DFT results

Within LC-ωPBE-D3(BJ)/SMD//B3LYP-D4, the scission of the Si-N bond of Si(NH2)2F-N(SiH3)2 (a Si3N4 model cluster) by H2PO4⁻ in aqueous solution (3 further explicit waters, etchant at 1 mol/L, associative path) (remark: this method missed its lab check) is found to have a Gibbs energy of the reactant complex relative to the separated reactants (25 °C) of 18.9 kJ/mol, a Gibbs energy of the first transition state relative to the separated reactants (Si-O forms and H transfer, 25 °C) of 28.0 kJ/mol, a Gibbs energy of the first intermediate relative to the separated reactants (adduct, 25 °C) of -19.3 kJ/mol, a Gibbs energy of the second transition state relative to the separated reactants (H transfer, 25 °C) of -8.4 kJ/mol, a Gibbs energy of the second intermediate relative to the separated reactants (adduct, 25 °C) of -25.0 kJ/mol and a Gibbs energy of the third transition state relative to the separated reactants (Si-O forms and H transfer, 25 °C) of -6.8 kJ/mol.
Within PBE0-D3(BJ)/SMD//B3LYP-D4, H3O⁺-mediated Ge–Si bond hydrolysis in GeH(OH)2–SiH3 (SiGe cluster model) in aqueous solution (3 further explicit waters, etchant at 1 mol/L, dissociative path) (remark: this method missed its lab check; probably too high, as the hydronium must stay beside the bond) is found to have a Gibbs energy of the reactant complex relative to the separated reactants (25 °C) of 19.9 kJ/mol, a Gibbs energy of the first transition state relative to the separated reactants (Ge-Si breaks and H transfer, 25 °C) of 197.9 kJ/mol, a Gibbs energy of the intermediate relative to the separated reactants (with the bond broken and nothing in its place, 25 °C) of 145.8 kJ/mol and a Gibbs energy of the product complex relative to the separated reactants (25 °C) of 10.0 kJ/mol.
Within ωB97M-V/SMD//B3LYP-D4, the aqueous cleavage of the Ge-Si bond of GeH2-Si on an edge of a ten-atom cage cut from silicon and capped with H, as on a (100) face, with Si elsewhere (a cluster model of SiGe) by water (3 further explicit waters, in pure water, direct path with no adduct) (remark: this method missed its lab check) is found to have a Gibbs energy of the reactant complex relative to the separated reactants (25 °C) of 17.6 kJ/mol, a Gibbs energy of the intermediate relative to the separated reactants (with the bond broken and a new group on the center, 25 °C) of 161.8 kJ/mol and a Gibbs energy of the product complex relative to the separated reactants (25 °C) of 46.0 kJ/mol.
Within ωB97M-V/SMD//B3LYP-D4, Sc–N bond cleavage in Sc(OH)F(H2O)-NHSc(OH)2(H2O) (a cluster model of ScN) by OH⁻ in aqueous solution (3 further explicit waters, etchant at 1 mol/L, hydrolysis) (remark: this method missed its lab check; includes the metal's uptake of water; the metal may hold too few waters; forms with a further bridge, which can be much lower, were left out) is found to have a Gibbs energy of the reactant complex relative to the separated reactants (25 °C) of -97.6 kJ/mol, a Gibbs energy of the transition state relative to the separated reactants (Sc-N breaks and H transfer, 25 °C) of -54.2 kJ/mol and a Gibbs energy of the product complex relative to the separated reactants (25 °C) of -154.1 kJ/mol.
Within PBE0-D3(BJ)/SMD//B3LYP-D4, the aqueous cleavage of the Si-N bond of SiF2-NH in the ring SiF2NH(SiH2NH) (a cluster model of silicon nitride) by F⁻ (3 further explicit waters, etchant at 1 mol/L, associative path) (remark: this method missed its lab check) is found to have a Gibbs energy of the reactant complex relative to the separated reactants (25 °C) of 29.7 kJ/mol, a Gibbs energy of the first transition state relative to the separated reactants (Si-F forms, 25 °C) of 34.0 kJ/mol, a Gibbs energy of the first intermediate relative to the separated reactants (adduct, 25 °C) of -13.2 kJ/mol, a Gibbs energy of the second transition state relative to the separated reactants (H transfer, 25 °C) of 2.3 kJ/mol, a Gibbs energy of the second intermediate relative to the separated reactants (adduct, 25 °C) of -4.3 kJ/mol and a Gibbs energy of the third intermediate relative to the separated reactants (adduct, 25 °C) of -4.7 kJ/mol.
Within r2SCAN-D4/SMD//B3LYP-D4, the aqueous cleavage of the Al-O bond of AlF2(H2O)-OAl(OH)2(H2O) (a cluster model of Al2O3) by acid hydrolysis with H3O⁺ (3 further explicit waters, etchant at 1 mol/L, hydrolysis) (remark: this method missed its lab check; includes the metal's uptake of water; the metal may hold too few waters; forms with a further bridge, which can be much lower, were left out) is found to have a Gibbs energy of the reactant complex relative to the separated reactants (25 °C) of -52.4 kJ/mol, a Gibbs energy of the transition state relative to the separated reactants (Al-O breaks, 25 °C) of -12.7 kJ/mol and a Gibbs energy of the product complex relative to the separated reactants (25 °C) of -37.6 kJ/mol.
Within r2SCAN-D4/SMD//B3LYP-D4, the aqueous cleavage of the Ge-Ge bond of GeH2-Ge on an edge of a ten-atom cage cut from germanium and capped with H, as on a (100) face (a cluster model of germanium) by OH⁻ (3 further explicit waters, etchant at 1 mol/L, direct path with no adduct) (remark: this method missed its lab check) is found to have a Gibbs energy of the reactant complex relative to the separated reactants (25 °C) of 23.0 kJ/mol, a Gibbs energy of the first transition state relative to the separated reactants (Ge-O forms, Ge-Ge breaks and H transfer, 25 °C) of 78.0 kJ/mol, a Gibbs energy of the intermediate relative to the separated reactants (with the bond broken and a new group on the center, 25 °C) of 70.1 kJ/mol, a Gibbs energy of the second transition state relative to the separated reactants (H transfer, 25 °C) of 96.5 kJ/mol and a Gibbs energy of the product complex relative to the separated reactants (25 °C) of 53.3 kJ/mol.
the splitting of the B(OH)F-OSi(OH)3 cluster (borosilicate glass model) at its B-O linkage by HF with H3O⁺ participation in aqueous medium (3 further explicit waters, etchant at 1 mol/L, its parts already together, associative path) was studied in LC-ωPBE-D3(BJ)/SMD//B3LYP-D4 (remark: this method missed its lab check), where its Gibbs energy of the reactant complex relative to the separated reactants (25 °C) equals 20.5 kJ/mol.
Si–Ge bond cleavage in SiH2(GeH3)-GeH3 (a cluster model of SiGe) by OH⁻ in aqueous solution (no further explicit waters, etchant at 1 mol/L, associative path) was studied in ωB97M-V/C-PCM//B3LYP-D4 (remark: this method missed its lab check; with so few waters the separated reactants lie too high, so the etchant seems too reactive), where its Gibbs energy of the reactant complex relative to the separated reactants (25 °C) equals 18.0 kJ/mol, its Gibbs energy of the first transition state relative to the separated reactants (Si-O forms, 25 °C) equals 15.3 kJ/mol, its Gibbs energy of the first intermediate relative to the separated reactants (adduct, 25 °C) equals -54.6 kJ/mol, its Gibbs energy of the second transition state relative to the separated reactants (Si-Ge breaks, 25 °C) equals -51.6 kJ/mol, its Gibbs energy of the second intermediate relative to the separated reactants (with the bond broken and a new group on the center, 25 °C) equals -87.3 kJ/mol and its Gibbs energy of the third transition state relative to the separated reactants (H transfer, 25 °C) equals -59.3 kJ/mol.
the aqueous cleavage of the Si-O bond of Si(CH3)3-OH (a cluster model of a low-k organosilicate) by OH⁻ (3 further explicit waters, etchant at 1 mol/L, associative path) was studied in r2SCAN-D4/SMD//B3LYP-D4 (remark: this method missed its lab check), where its Gibbs energy of the reactant complex relative to the separated reactants (25 °C) equals 1.7 kJ/mol, its Gibbs energy of the first transition state relative to the separated reactants (Si-O forms, 25 °C) equals 73.4 kJ/mol, its Gibbs energy of the intermediate relative to the separated reactants (adduct, 25 °C) equals 65.1 kJ/mol, its Gibbs energy of the second transition state relative to the separated reactants (Si-O breaks, 25 °C) equals 75.8 kJ/mol and its Gibbs energy of the product complex relative to the separated reactants (25 °C) equals 2.3 kJ/mol.
Within ωB97M-V/C-PCM//B3LYP-D4, Ge–O bond rupture on acid hydrolysis of Ge(OH)3-OH with H3O⁺ in aqueous medium (3 further explicit waters, etchant at 1 mol/L, associative path) (remark: this method missed its lab check; probably too high, as the hydronium must stay beside the bond) is found to have a Gibbs energy of the reactant complex relative to the separated reactants (25 °C) of 28.8 kJ/mol, a Gibbs energy of the first transition state relative to the separated reactants (Ge-O forms and H transfer, 25 °C) of 44.7 kJ/mol, a Gibbs energy of the intermediate relative to the separated reactants (adduct, 25 °C) of 46.6 kJ/mol, a Gibbs energy of the second transition state relative to the separated reactants (Ge-O breaks and H transfer, 25 °C) of 45.5 kJ/mol and a Gibbs energy of the product complex relative to the separated reactants (25 °C) of 26.9 kJ/mol.
the reaction in which HF, acting with HCl, splits the Si–O bond of Si(CH3)2(OH)–OSiH3 (a cluster model of a low-dielectric-constant organosilicate) in water (3 further explicit waters, etchant at 1 mol/L, its parts already together, associative path) was studied in ωB97M-V/C-PCM//B3LYP-D4 (remark: this method missed its lab check), where its Gibbs energy of the reactant complex relative to the separated reactants (25 °C) equals 19.0 kJ/mol, its Gibbs energy of the first transition state relative to the separated reactants (Si-F forms and H transfer, 25 °C) equals 60.2 kJ/mol, its Gibbs energy of the first intermediate relative to the separated reactants (adduct, 25 °C) equals 56.4 kJ/mol, its Gibbs energy of the second transition state relative to the separated reactants (H transfer, 25 °C) equals 65.2 kJ/mol, its Gibbs energy of the second intermediate relative to the separated reactants (adduct, 25 °C) equals 51.0 kJ/mol and its Gibbs energy of the product complex relative to the separated reactants (25 °C) equals -1.8 kJ/mol.
the aqueous cleavage of the Si-Si bond of SiH2-Si on an edge of a ten-atom cage cut from silicon and capped with H, as on a (100) face (a cluster model of silicon) by OH⁻ with N(CH3)4⁺ (3 further explicit waters, etchant at 1 mol/L, its parts already together, associative path) was studied in LC-ωPBE-D3(BJ)/SMD//B3LYP-D4 (remark: this method missed its lab check), where its Gibbs energy of the reactant complex relative to the separated reactants (25 °C) equals 22.0 kJ/mol, its Gibbs energy of the first transition state relative to the separated reactants (Si-O forms, 25 °C) equals 43.0 kJ/mol, its Gibbs energy of the first intermediate relative to the separated reactants (adduct, 25 °C) equals 26.9 kJ/mol, its Gibbs energy of the second intermediate relative to the separated reactants (with the bond broken and a new group on the center, 25 °C) equals 25.1 kJ/mol, its Gibbs energy of the third transition state relative to the separated reactants (H transfer, 25 °C) equals 37.5 kJ/mol and its Gibbs energy of the product complex relative to the separated reactants (25 °C) equals -39.5 kJ/mol.
Within r2SCAN-D4/SMD//B3LYP-D4, the aqueous cleavage of the Ge-Ge bond of GeH-Ge at a corner of a ten-atom cage cut from germanium and capped with H, as on a (111) face (a cluster model of germanium) by OH⁻ (3 further explicit waters, etchant at 1 mol/L, direct path with no adduct) (remark: this method missed its lab check) is found to have a Gibbs energy of the reactant complex relative to the separated reactants (25 °C) of 25.0 kJ/mol, a Gibbs energy of the intermediate relative to the separated reactants (with the bond broken and a new group on the center, 25 °C) of 84.3 kJ/mol, a Gibbs energy of the second transition state relative to the separated reactants (H transfer, 25 °C) of 107.5 kJ/mol and a Gibbs energy of the product complex relative to the separated reactants (25 °C) of 48.1 kJ/mol.
Within r2SCAN-D4/SMD//B3LYP-D4, HF2⁻-mediated Zr–O bond breaking with NH4⁺ participation in the ZrO2 model compound Zr(OH)3-OZr(OH)3 in water (3 further explicit waters, etchant at 1 mol/L, its parts already together, a path on which the metal first binds the new group) (remark: this method missed its lab check; includes the metal's uptake of water; the metal may hold too few waters; forms with a further bridge, which can be much lower, were left out) is found to have a Gibbs energy of the reactant complex relative to the separated reactants (25 °C) of -69.0 kJ/mol, a Gibbs energy of the first transition state relative to the separated reactants (Zr-F forms, 25 °C) of -58.1 kJ/mol, a Gibbs energy of the first intermediate relative to the separated reactants (with the bond whole and a new group other than water on the metal, 25 °C) of -117.1 kJ/mol, a Gibbs energy of the second transition state relative to the separated reactants (Zr-F forms and Zr-O breaks, 25 °C) of -85.2 kJ/mol, a Gibbs energy of the second intermediate relative to the separated reactants (with the bond whole and a new group other than water on the metal, 25 °C) of -147.2 kJ/mol and a Gibbs energy of the third transition state relative to the separated reactants (2 H transfers, 25 °C) of -121.7 kJ/mol.
the aqueous cleavage of the Si-O bond of SiF3-OGa(OH)2(H2O) (a cluster model of a silicate of Ga) by water (helped by H3PO4) (3 further explicit waters, etchant at 1 mol/L, associative path) was studied in PBE0-D3(BJ)/SMD//B3LYP-D4 (remark: this method missed its lab check; includes the metal's uptake of water; the metal may hold too few waters; forms with a further bridge, which can be much lower, were left out), where its Gibbs energy of the reactant complex relative to the separated reactants (25 °C) equals -26.8 kJ/mol, its Gibbs energy of the first transition state relative to the separated reactants (Si-O forms, 25 °C) equals 3.7 kJ/mol, its Gibbs energy of the first intermediate relative to the separated reactants (adduct, 25 °C) equals 8.0 kJ/mol, its Gibbs energy of the second transition state relative to the separated reactants (2 H transfers, 25 °C) equals 6.5 kJ/mol, its Gibbs energy of the second intermediate relative to the separated reactants (adduct, 25 °C) equals -8.8 kJ/mol and its Gibbs energy of the product complex relative to the separated reactants (25 °C) equals -16.6 kJ/mol.